triclinic Si16BC14N (P1, triclinic) was studied in r2SCAN, where its net spin moment equals 0.00 Bohr magnetons per atom. Within r2SCAN, from the Fermi surface, tetragonal Os4AlSi3 (P4/mmm, tetragonal) is found to have an average plasma frequency ωp of 5.98 eV. A (031)-oriented surface of orthorhombic Ta6O (Fddd, orthorhombic) was studied in r2SCAN, where its electron work function equals 4.57 eV. cubic TiTa3V2C (Fd-3m, cubic) was studied in r2SCAN, where its formation energy per atom equals -0.28 eV atom⁻¹.